Computed values

Within hybrid DFT (HSE06), the point defect N_i^{0} in RuCo2NiAl4 [P4/mmm] (vs. pure elements, 32 atoms/cell) (remark: doubtful: it includes the strain energy of another functional's geometry) is found to have a defect formation energy of 1.94 eV.
Within DFT (r2SCAN), PtPd4Bi [C2/m] is found to have a lattice constant a of 4.950 Å, a lattice constant b of 8.591 Å and a lattice constant c of 4.898 Å.